Formula  Symmetry  Case  lab value  Method  Remark  Result
RuNiGe2  P21, no. 4  (010) plane strained biaxially by +1.5%  -  PBE  -  electronic density of states at the Fermi level N(EF) 0.161 states/eV per atom; energy difference ΔE with respect to the unstrained lattice 4.130 meV per atom; average in-plane stress (tensile positive) 3.131 GPa
iron(III) niobate  Cmmm, no. 65  -  -  PW91  not the ground state; doubtful  DOS within ~0.2 eV of EF 0.233 states/eV per atom; DOS spin polarization near EF -30.25 %
BiSbSe3  R3m  -  -  r2SCAN+D4  -  V/N 28.2 Å³ per atom
HfGeTe4  Cmc21, no. 36  -  -  HSE06@PBE  -  calculated Eg (direct) 0.669 eV
NbW3  Cmmm, no. 65  (001) plane strained biaxially by -3%  -  MACE-MPA-0 (machine-learned potential)  -  V/N 16.0 Å³ per atom
Ga3AlAs4  P3m1, no. 156  -  -  LDA  -  directionally averaged hole effective mass (harmonic mean) 0.129 mₑ
CrTiCN  Cm, no. 8  (001) plane strained biaxially by +2.4%  -  PBEsol  -  DOS within ~0.4 eV of EF 0.366 states/eV per atom; maximum local spin moment 1.615 μB; energy difference ΔE with respect to the unstrained lattice 18.43 meV per atom; average in-plane stress (tensile positive) 13.48 GPa
SnSiO4  C2221, no. 20  (001) plane strained biaxially by +1%  -  PBEsol  -  maximum distance from O to its first-shell neighbors 1.645 Å
PtCu3Al  R3m, no. 160  -  -  PBE  -  formation energy per atom -0.12 eV per atom
Ti3W4  Fmmm  +0.8% uniaxial strain along [001]  -  PBEsol  -  DOS within ~0.2 eV of EF 1.212 states/eV per atom
WMoS2Te2  P-6m2  +0.75% shear strain between [11-20] and [0001]  -  PBE+D3(BJ)  -  frequency of the lowest Γ-point optical mode (negative values denote imaginary frequencies) 29.97 cm⁻¹
zircon-type scandium phosphate  I41/amd, no. 141  +1.5% axial strain in the [110] direction  -  PBEsol  without LO-TO splitting  maximum zone-center phonon frequency (no LO-TO splitting) 1052 cm⁻¹
CsBaClBr2  P4/mmm, no. 123  -  -  MACE-MPA-0+D3(BJ) (machine-learned potential)  -  B0 16 GPa
HgZnSiSe2S2  P-4, no. 81  -  -  optB86b-vdW  -  calculated Eg (direct) 1.414 eV
LaYGa2O6  R32  -1% uniaxial strain along [0001]  -  PBE  -  calculated Eg (direct) 3.922 eV
Mn2PdAu  Fm-3m  -  -  r2SCAN+rVV10  not the ground state  B0 140 GPa
Pb3Zn3TeS2Se3  P31m, no. 157  -  -  GLLB-SC  -  directionally averaged hole effective mass (harmonic mean) 0.717 mₑ
WMoO6  P4mm  at 1.5 GPa  -  PBE  doubtful  minimum distance from W to its nearest neighbors 1.765 Å
alpha-sodium hydroxide  -  (001) plane strained biaxially by +4.5%  -  SCAN  -  CBM effective mass 0.52 mₑ
GeSi3O8  C2  -  -  GLLB-SC  -  calculated Eg 8.07 eV
cadmium metaarsenate  P-31m, no. 162  (0001) plane strained biaxially by +2%  -  PBEsol  -  energy difference ΔE with respect to the unstrained lattice 10.49 meV per atom; average in-plane stress (tensile positive) 7.612 GPa
ScIn3O6  Cm  -  -  optB86b-vdW  -  CBM effective mass 0.25 mₑ
WMoSi4  C2/m, no. 12  -  -  BLYP  -  formation energy per atom -0.05 eV per atom
Sr2PbSnO6  I4/m, no. 87  pressure: 6 GPa  -  PET-OMAD-S (machine-learned potential)  -  V/N 13.4 Å³ per atom
sodium bromide  Fm-3m, no. 225  lattice fixed to that of NaCl  unstrained NaBr (rock salt, Fm-3m): band gap = 7.1 eV (mostly low-temperature values)  PBEsol+D3(BJ)  -  calculated Eg (direct) 4.612 eV
zinc-blende SiGe  -  -  -  optB86b-vdW  -  ΔE (vs. Imm2 phase) 13.39 meV per atom
Ba2PCl  R-3m, no. 166  +1.5% axial strain in the [1-100] direction  -  LDA  -  calculated Eg 0.81 eV
Sr2ZrHfO6  I4/m  -  -  rSCAN  doubtful: it includes the strain energy of another functional's geometry  ΔE (vs. P4/mmm phase) -35.66 meV per atom
LiAg7  Fm-3m  +1.5% shear strain between [001] and [110]  -  MACE-MPA-0 (machine-learned potential)  -  energy difference ΔE with respect to the unstrained lattice 0.499 meV per atom; shear stress τ 0.603 GPa
CaAuAs  P63/mmc, no. 194  (10-10) plane strained biaxially by +2%  -  PET-OMat-S (machine-learned potential)  -  energy difference ΔE with respect to the unstrained lattice 5.090 meV per atom; average in-plane stress (tensile positive) 1.699 GPa
V6PN2  P-31c  -  -  MS2  -  DOS within ~0.4 eV of EF 0.666 states/eV per atom
ZrTa2C3  P21/m  -1% uniaxial strain along [001]  -  SevenNet-0 (machine-learned potential)  -  energy difference ΔE with respect to the unstrained lattice 0.941 meV per atom; longitudinal stress in uniaxial tension (+) or compression (−) -2.537 GPa